Simulation summary

C4H6Cl10Ge4 (space group P-1), -1% uniaxial strain along [010]
functional: HISS
computed band gap: 5.96 eV

SnRaLiNaS4 (space group #82)
functional: mBJ
mean electron mass: 0.76 m_e

GaNiHf (space group #189), (0001) biaxial strain, ε = -3%
functional: GGA-PBEsol
density of states within about 0.2 eV of the Fermi level: 0.490 states/eV per atom
energy relative to the unstrained cell: 10.39 meV/atom
mean in-plane stress, positive in tension: -2.350 GPa

NiZrGe (space group #129)
functional: BLYP
density of states within about 0.2 eV of the Fermi level: 0.508 states/eV per atom

Ir4Fe5 (space group #139)
functional: PET-OMat-S (machine-learned potential)
remark: not the ground state
elastic constant C44: 129.4 GPa
Poisson's ratio (Hill average): 0.176
longitudinal speed of sound in a polycrystal: 4.100 km/s
transverse speed of sound in a polycrystal: 2.570 km/s
elastic Debye temperature: 358.1 K

CrS (space group #194), (0001) biaxial strain, ε = +1.2%
functional: WC
computed band gap: 0.00 eV

Zr8Zn4InGa3 (space group Immm)
functional: PET-OMAD-S (machine-learned potential)
volume: 18.3 Å³/atom

Ca2CoAlO6 (space group C2/m)
functional: LDA+SOC
net moment: 0.20 μB/atom

Cd3PbS4 (space group #6), (001) biaxial strain, ε = +1.5%
functional: r²SCAN
mean electron mass: 0.31 m_e

Ni5Mn (space group #44)
functional: GGA-PBEsol
remark: not the ground state
density: 9.105 g/cm³
mean distance to the nearest neighbour: 2.449 Å
lattice constant a: 7.385 Å
lattice constant b: 8.079 Å
lattice constant c: 4.260 Å
mean distance from the Ni site to its 12 nearest neighbours: 2.464 Å

Ag2CaSiS4 (space group Pmn21), +1.5% biaxial strain in the (001) plane
functional: SevenNet-0 (machine-learned potential)
volume: 24.1 Å³/atom

PtNiMo2 (space group #25), under 6 GPa
functional: r²SCAN
volume: 13.8 Å³/atom

Pt2TiS5Se (space group #156), (0001) biaxial strain, ε = +2%
functional: r2SCAN+D3(BJ)
strain normal to the (0001) plane: -2.699 %

InNi2 (space group #63), uniaxially strained by +3% along [100]
functional: LDA
density of states within about 0.2 eV of the Fermi level: 0.714 states/eV per atom

Ce2S2Te (space group #139)
functional: HSE06
remark: doubtful
computed band gap: 1.17 eV

Cd2GeSe4 (space group #1)
functional: MACE-MPA-0 (machine-learned potential)
bulk modulus: 22 GPa